{"compound": "Sn3PS4F3", "space_group": "R3", "method": "r²SCAN", "average Bader volume of Sn [Å3]": 28.8, "average Bader volume of P [Å3]": 10.3, "average Bader volume of S [Å3]": 30.7, "average Bader volume of F [Å3]": 15.8}
{"compound": "ordered Sr0.5Ca0.5AgSb", "space_group": "P-3m1", "method": "r2SCAN+rVV10", "average Bader volume of Sr [Å3]": 20.2, "average Bader volume of Ca [Å3]": 14.6, "average Bader volume of Ag [Å3]": 25.1, "average Bader volume of Sb [Å3]": 37.2}
{"compound": "Rh2SmSi2", "space_group": "I4/mmm", "method": "r²SCAN", "average Bader volume of Sm [Å3]": 17.3, "average Bader volume of Rh [Å3]": 18.7, "average Bader volume of Si [Å3]": 14.3}
{"compound": "CuNi2Zr", "space_group": "Pmmn", "method": "r²SCAN", "average Bader volume of Zr [Å3]": 12.7, "average Bader volume of Ni [Å3]": 13.7, "average Bader volume of Cu [Å3]": 13.2}
{"compound": "ordered Hf0.5Ti0.5Nb3", "space_group": "Cmmm", "method": "r²SCAN", "average Bader volume of Hf [Å3]": 16.8, "average Bader volume of Ti [Å3]": 12.2, "average Bader volume of Nb [Å3]": 19.6}
{"compound": "FeNiSi2", "space_group": "Cm", "method": "r²SCAN", "average Bader volume of Fe [Å3]": 11.0, "average Bader volume of Ni [Å3]": 11.3, "average Bader volume of Si [Å3]": 10.6}
{"compound": "Zr3Sn2", "space_group": "P4/mbm", "method": "r²SCAN", "average Bader volume of Zr [Å3]": 18.8, "average Bader volume of Sn [Å3]": 28.9}
{"compound": "Ga3W2Ta4C3", "space_group": "C2/c", "method": "r²SCAN", "average Bader volume of Ta [Å3]": 13.4, "average Bader volume of W [Å3]": 14.8, "average Bader volume of Ga [Å3]": 17.3, "average Bader volume of C [Å3]": 10.2}
{"compound": "Pd4TiSr2Sb3", "space_group": "P-4m2", "method": "r²SCAN", "average Bader volume of Sr [Å3]": 19.1, "average Bader volume of Ti [Å3]": 13.9, "average Bader volume of Pd [Å3]": 23.5, "average Bader volume of Sb [Å3]": 26.3}
{"compound": "K3Ce3SnSe8", "space_group": "R-3m", "method": "r2SCAN+rVV10", "average Bader volume of K [Å3]": 22.1, "average Bader volume of Ce [Å3]": 21.1, "average Bader volume of Sn [Å3]": 19.1, "average Bader volume of Se [Å3]": 39.8}
{"compound": "Mg2Sc2C", "space_group": "R-3m", "method": "r²SCAN", "average Bader volume of Sc [Å3]": 12.6, "average Bader volume of Mg [Å3]": 28.6, "average Bader volume of C [Å3]": 18.2}
{"compound": "CrInCuTe3", "space_group": "P21/m", "method": "r2SCAN+rVV10", "average Bader volume of Cu [Å3]": 13.9, "average Bader volume of In [Å3]": 24.5, "average Bader volume of Cr [Å3]": 12.4, "average Bader volume of Te [Å3]": 33.7}
{"compound": "NiCo2Ge", "space_group": "I4/mmm", "method": "r²SCAN", "average Bader volume of Co [Å3]": 10.6, "average Bader volume of Ni [Å3]": 11.0, "average Bader volume of Ge [Å3]": 13.2}
{"compound": "Sn2CuPtLa", "space_group": "I-4m2", "method": "r²SCAN", "average Bader volume of La [Å3]": 23.8, "average Bader volume of Pt [Å3]": 25.4, "average Bader volume of Cu [Å3]": 16.5, "average Bader volume of Sn [Å3]": 23.5}
{"compound": "Au2YTe3", "space_group": "C2/m", "method": "r2SCAN+rVV10", "average Bader volume of Y [Å3]": 15.5, "average Bader volume of Au [Å3]": 25.1, "average Bader volume of Te [Å3]": 35.2}
{"compound": "Cu4Y3Si4", "space_group": "Immm", "method": "r²SCAN", "average Bader volume of Y [Å3]": 15.2, "average Bader volume of Cu [Å3]": 16.2, "average Bader volume of Si [Å3]": 19.8}